{"compound": "cristobalite-like GeSe₂", "space_group": "I4̄2d", "system": "As-for-Se substitution (As_Se)", "method": "hybrid DFT (HSE06)", "distance from the As atom to its nearest neighbour, Ge (charge +1) [Å]": 2.49, "displacement of the As atom from the lattice site (charge +1) [Å]": 0.74, "distance from the As atom to its nearest neighbour, Ge (charge 0) [Å]": 2.43, "displacement of the As atom from the lattice site (charge 0) [Å]": 0.24, "distance from the As atom to its nearest neighbour, Ge (charge -1) [Å]": 2.34, "displacement of the As atom from the lattice site (charge -1) [Å]": 0.20}